Computed values

compound	symmetry	case	theory	remark	result
InZn2Sb2	P-3m1	-	PET-OMAD-S (machine-learned potential)	-	ΔH_f 0.0 eV/atom
beta-ZnP2	P21/c	Br substituting for Zn (site 1 of 2), 1 in 16	r2SCAN+rVV10	-	ΔE_sub 3.2 eV
Ti3CrC2N2	P4mm	phosphorus substituting for carbon (next to 1 Cr and 5 Ti), 1 in every 8 substituted	r2SCAN	-	D(E) averaged from about 0.4 eV below to about 0.4 eV above E_F 0.276 states/eV per atom; near-E_F spin polarization -1.50 %; total spin moment per cell 0.158 Bohr magnetons; largest atomic spin magnetic moment 2.565 Bohr magnetons
Al2In3NP4	Cm	-	r2SCAN	-	unit-cell edge length a 6.799 angstrom; b lattice parameter 3.925 angstrom; unit-cell parameter c 16.16 angstrom
ordered In0.25Ga0.25Al0.5P	Amm2	titanium substituting for indium, 1 in every 4 substituted	r2SCAN	-	ΔE_sub -0.1 eV
Ir7Fe	I4/mmm	platinum substituting for iron, 1 in every 4 substituted	PET-OMat-S (machine-learned potential)	-	ΔE_sub 0.5 eV
Mo5WNb6	Immm	-	PET-MAD-S 1.6 (machine-learned potential)	-	Hill-averaged shear modulus G_H 59.64 GPa; isotropic Young's modulus in the Voigt–Reuss–Hill (VRH) scheme 158.0 GPa; ν_H 0.325; isotropic aggregate V_P 4.792 km s⁻¹; isotropic aggregate V_S 2.442 km s⁻¹; elastic Debye temperature θ_D 317.5 K
Zn9Zr2Y	R-3m	-	PBEsol	-	stiffness matrix element C33 178.8 GPa; stiffness matrix element C44 60.04 GPa; ν_H 0.281; isotropic aggregate V_P 4.895 km s⁻¹; isotropic aggregate V_S 2.700 km s⁻¹; elastic Debye temperature θ_D 354.4 K
(010) ordered HgSe0.2Te0.8 surface	Cm	film 4.6 angstroms in thickness	HSE06	-	CBM depth below vacuum 3.6 eV
(100) SnIrSe surface	P21/c	film 11.8 angstroms in thickness	r2SCAN	-	computed direct band gap 0.424 eV
MnCo2As2	P-3m1	-	r2SCAN	-	computed band gap 0.0 eV
(11-20) ordered GeS0.5Te0.5 surface	R3m	film 4.0 angstroms in thickness	HSE06	-	computed direct band gap 1.533 eV
(110) Pd2ScLa surface	P4/mmm	film 11.9 angstroms in thickness	r2SCAN	-	E_vac − E_F 2.9 eV
Ga2PdRhLa	P4/nmm	neutral palladium-on-rhodium antisite defect, calculated in a cell of 30 atoms	HSE06	-	D(E) averaged from about 0.4 eV below to about 0.4 eV above E_F 0.453 states/eV per atom
(100) FeMnBaAs2 surface	I-4m2	film 7.9 angstroms in thickness	HSE06	doubtful	near-E_F spin polarization 20.46 %
Co4ZrMg	F-43m	aluminum substituting for magnesium, 1 in every 4 substituted	HSE06	-	D(E) averaged from about 0.4 eV below to about 0.4 eV above E_F 0.363 states/eV per atom; near-E_F spin polarization 7.05 %; largest atomic spin magnetic moment 1.984 Bohr magnetons